- scission of surface-bound AlH(CH3)2 into surface-bound AlH(CH3) and CH3 on the Al/Ir termination of IrAl(110): RPBE//rev-vdW-DF2 (remark: a bond is so stretched that an adsorbate may be little more than its pieces; it probably has a faster way to split) activation barrier from the adsorbed reactant 0.50 eV
- monoclinic ZrO2(-111) hydroxylated to 4.5 bridged OH groups/nm², C atom (in C4H9S; bonded to 2 H, C and S) of reacted BuSH (split into C4H9S (on Zr) and H (on O)), coverage 0.75 per nm²: HSE06 ΔSCF on r2SCAN+rVV10 geometries (remark: not checked against measurements; other products may be lower) core-level C 1s binding-energy shift (relative to C bonded to 2 H, C and S in gaseous BuSH) -1.94 eV
- the gas-phase dissociative electron attachment e⁻ + TaCl5(SMe2) → TaCl4(SMe2)⁻ + Cl: ωB97M-V//ωB97X-D3(BJ) (remark: not checked against measurements) thermochemical threshold energy at 0 K 1.73 eV
- acidic Si–O hydrolysis by H3O⁺(aq) in borosilicate glass modeled as the SiF3–OB(OH)2 cluster, 3 further explicit waters, etchant at 1 mol/L, associative path: ωB97M-V/SMD//B3LYP-D4 (remark: this method missed its lab check; the change with temperature is unreliable; a lower path may exist; probably too high, as the hydronium must stay beside the bond) Gibbs energy barrier at 80 °C (largest rise from the reactants or any minimum reached first) 76.2 kJ/mol, log10 of the Eyring rate per bond in s⁻¹ (80 °C, 1 mol/L of etchant) 1.6, Gibbs energy barrier at 160 °C (largest rise from the reactants or any minimum reached first) 91.9 kJ/mol, log10 of the Eyring rate per bond in s⁻¹ (160 °C, 1 mol/L of etchant) 1.9
- amorphous Si3N4 with 4.3 NH2 and 4.3 NH per nm², reaction N-H* + MoO2Cl2 → N-MoO2Cl* + HCl at a full inhibitor layer of butylamine (bound by BuNH2 → C4H11N*; 1.7 per nm²), 1.16 nm² cell, gas at 10 Pa: transition-state theory on optB88-vdW//r2SCAN+rVV10 (remark: not checked against measurements; an unconfirmed saddle; its edge-sharing tetrahedra may be unusually reactive; one patch of a glass that a learned potential made; the slab has a lower form; with estimated vibrations) log10 of the rate constant of the reaction from the adsorbed state in s⁻¹ (400 °C) 9.0
- H atom transfer from adsorbed SiHBr2 to the Si-terminated C54-TiSi2(111) surface, leaving SiBr2*: harmonic transition-state theory on rev-vdW-DF2 (remark: this method missed its lab check on barriers) log10 of the forward rate constant in s⁻¹ (200 °C) 10.3, log10 of the forward rate constant in s⁻¹ (300 °C) 10.7, log10 of the forward rate constant in s⁻¹ (400 °C) 11.0, log10 of the backward rate constant in s⁻¹ (300 °C, per site at unit coverages) 9.7
- low quartz (SiO2), interstitial sodium, charge 0, spin 1/2, about C1 symmetry, nucleus: Si with 4 O at 1.69 to 1.76 Å, with the most spin: DD-PBE0 on HSE06 geometries (remark: this charge is never the stable one; the isotropic part lacks core polarization) isotropic ²⁹Si hyperfine coupling a -1173 MHz, axial ²⁹Si hyperfine coupling b (A∥ = a + 2b) -44.8 MHz
- the gas-phase dissociative electron attachment e⁻ + TeH(CF3) → TeH⁻ + CF3: ωB97M-V//ωB97X-D3(BJ) (remark: not checked against measurements) thermochemical threshold energy at 0 K 0.21 eV
- uncovered (0001) face of ruthenium, Si atom (in C4H12N2Si; bonded to 2 N, and to 2 Ru of the surface) of reacted SiH2(NMe2)2 (split into C4H13N2Si (on Ru) and H (on Ru)), coverage 0.99 per nm²: r2SCAN ΔSCF on r2SCAN+rVV10 geometries (remark: not checked against measurements; other products may be lower) core-level Si 2p3/2 binding-energy shift (relative to Si bonded to 2 H and 2 N in gaseous SiH2(NMe2)2, after adding the adsorbate-free surface's work function) -1.21 eV, initial-state part of the Si 2p3/2 shift (relative to Si bonded to 2 H and 2 N in gaseous SiH2(NMe2)2, after adding the adsorbate-free surface's work function) 1.81 eV, final-state (screening) part of the Si 2p3/2 shift (relative to Si bonded to 2 H and 2 N in gaseous SiH2(NMe2)2, after adding the adsorbate-free surface's work function) -3.02 eV
- gas-phase reaction SiH3(dmp) → SiH3 + dmp, dmp: 3-dimethylaminopropyl: ωB97M-V//PBE0-D3(BJ) (remark: not checked against measurements) bond dissociation enthalpy at 298 K 368.1 kJ/mol, Gibbs energy of reaction at 298 K and 1 bar 311 kJ/mol, Gibbs energy of reaction at 500 K and 1 bar 271 kJ/mol, Gibbs energy of reaction at 700 K and 1 bar 232 kJ/mol
- MnP-type RhSi: TASK (remark: not checked against measurements) product ρλ of resistivity and mean free path (constant mean free path, along a) 108 ×10⁻¹⁶ Ω m², product ρλ of resistivity and mean free path (constant mean free path, along b) 14.5 ×10⁻¹⁶ Ω m², product ρλ of resistivity and mean free path (constant mean free path, along c) 31.2 ×10⁻¹⁶ Ω m², product ρλ of resistivity and mean free path (constant mean free path, averaged over directions) 27.2 ×10⁻¹⁶ Ω m²
- W (space group Pm-3n, #223), tungsten diffusion via vacancies, self-diffusion: PBEsol on r2SCAN geometries activation energy of diffusion with equilibrium vacancies 6.53 eV